rhombohedral AgBiO₃ (R-3, #148) was studied in r2SCAN+SOC (remark: The undoped crystal's own electrons and holes change the coefficient by 10 μV/K or more up to 10²¹ per cm³ at 300 K, up to 10²¹ at 600 K and up to 10²¹ at 900 K, and the second set's often at heavier doping and lower temperature too. Those values, of which some even have their sign reversed, hang on the overlap, and on giving electrons and holes the same relaxation time. r2SCAN can close a real gap. HSE06 gives these bands no gap), where its intrinsic carrier concentration at room temperature equals 2.3e+20 per cm³, its intrinsic carrier concentration at 600 K equals 3.6e+20 per cm³ and its intrinsic carrier concentration at 900 K equals 5e+20 per cm³.